When BaSr2V3O9 (P-3m1) is calculated with r²SCAN (remark: doubtful: the cell and its end members may not have kept one structure), the mixing energy relative to BaVO3 and SrVO3 in the Pm-3m structure is 12.61 meV atom⁻¹.
When Ba2SrV3O9 (P-3m1, no. 164) is calculated with r2SCAN+D3(BJ) (remark: doubtful: it includes the strain energy of another functional's geometry), the mixing energy relative to BaVO3 and SrVO3 in the Pm-3m structure is 2.167 meV atom⁻¹.